compound; symmetry; system; theory; result
Si(111) terminated with 2/3 ML CN and 1/3 ML CF₃ under −3% strain; -; -; hybrid DFT (HSE06); "ionization potential 8.49 eV; electron affinity χ 7.74 eV"
SrFe₂P₂; I4/mmm, #139; -; DFT (r2SCAN); magnetization M 0.0 Bohr magnetons per atom
(0001) Mg₂NiSi surface; P6₃/mmc, #194; non-spin-polarized; DFT (r2SCAN); work function φ 2.5 eV
CsBi₂F₇; Pmmn, #59; -; DD-r2SCANH with spin-orbit coupling; excess of the smallest direct bandgap over the fundamental bandgap at the DD-r2SCANH level 0.00 eV